Simulation summary

monoclinic TmMoO₄F (C2/m, No. 12), O antisite on the F site by r2SCAN with HSE06 band edges (remark: further charges may be stable) → emission width at 300 K (hole capture at charge -1) 0.71 eV
anorthite (CAS2) (P-1, No. 2), P-on-Si substitution, site 2i at 0.48 0.75 0.95, in the growth that favours it most by r2SCAN with HSE06 band edges → formation energy with Fermi level in mid gap -0.18 eV
TiS2 (P63/mmc), (0001) surface, ending in S over Ti, from the bulk band edges by DFT-HSE06 → ionization energy 6.28 eV
trigonal BaCaMgF₆ (10-11) surface (P-31c, No. 163), terminated by F over BaF (out of BaF₂) and Mg, from the bulk band edges by DFT-HSE06 → ionization energy 9.36 eV